DFT results

C18H16S2 in P21/c, no. 14 was studied in rVV10 (remark: without LO-TO splitting), where its highest optical phonon frequency at Γ equals 3107 cm^-1.
Within DFT-PBEsol, Ta5W4Mo in P4/mmm (-3% uniaxial strain along [110]) is found to have an electronic density of states near the Fermi level (within about 0.2 eV) of 0.628 states/eV per atom and an applied uniaxial stress (σ > 0 for tension) of -8.208 GPa.
Within DFT (r2SCAN), Ni5Sc4Y in P4/mmm, no. 123 (in the YSc4Ir5 lattice) is found to have a mean nearest-neighbour (NN) spacing of 2.793 Å and a Ni-site bond distance averaged over the first neighbor shell of 2.959 Å.
Within HSEsol, YScNb2Si2 in Ima2 is found to have an electronic density of states near the Fermi level (within about 0.4 eV) of 0.628 states/eV per atom.
Bi2O2Te in I4/mmm (+3% shear strain between [100] and [001]) was studied in hybrid DFT (HSE06), where its mean nearest-neighbour (NN) spacing equals 2.520 Å, its minimum first-shell coordination distance d_min of Te equals 3.360 Å and its maximum distance from Te to its first-shell neighbors equals 4.401 Å.
Within SCAN+rVV10, PS2 in P-3m1, no. 164 (in the AsS2 lattice) is found to have an electronic density of states near the Fermi level (within about 0.2 eV) of 0.459 states/eV per atom and an average Fermi velocity of 5.442 10⁵ m/s.
Within DFT (LDA), AsInS2 in R3m, no. 160 (remark: doubtful: it relaxed to a cell whose proportions differ from the given one's by over 8%) is found to have a heat of formation of -0.3 eV atom⁻¹.
Fe2Co in I4/mmm was studied in DFT-PBEsol, where its heat of formation equals 0.0 eV atom⁻¹.
Co2MoNiSi5 in Cm, no. 8 was studied in DFT (r2SCAN), where its a-axis lattice constant equals 12.73 Å, its b-axis length equals 3.802 Å, its unit-cell parameter c equals 5.414 Å, its theoretical density equals 5.780 g/cc, its mean nearest-neighbour (NN) spacing equals 2.314 Å and its cell angle beta (conventional cell) equals 115.2 degrees.
Within rVV10, C3H3N3S3 in P-1, no. 2 is found to have a lowest zone-centre optic mode frequency (negative when imaginary) of 22.94 cm^-1.
Within DFT (r2SCAN), AuCuY2 in Fm-3m, no. 225 is found to have a V/N of 22 Å^3/atom.
Within DFT-PBEsol, tellurium(VI) oxide (TeO3) in P6322, no. 182 (remark: doubtful: two programs disagree under PBEsol) is found to have a median optical transition energy of 5.277 eV.